Ca4Li2Si4O13 (P-1, triclinic); r²SCAN shifted to the HSE06 gap; refractive index for 589 nm light polarised at an angle of 17° to the b-axis 1.64; refractive index (589 nm, nearly ⊥ bc plane) 1.65; refractive index at 589 nm at 35° to the c axis 1.66